First-principles data

Crystal	Symmetry	System	Functional	Remark	Result
hexagonal Au-Ag compound AuAg<sub>3</sub>(0001) surface	P6<sub>3</sub>/mmc	7.2 Å film	WC	doubtful	D(E) averaged from about 0.2 eV below to about 0.2 eV above E<sub>F</sub> 0.452 states/eV per atom
cubic MnNiAlSi (manganese nickel aluminum silicide)	F-43m	(110) face, 8.0 Å film	r2SCAN	-	D(E) averaged from about 0.2 eV below to about 0.2 eV above E<sub>F</sub> 0.619 states/eV per atom; spin polarization P close to the Fermi level -29.92 %; largest on-site spin moment 3.568 μ_B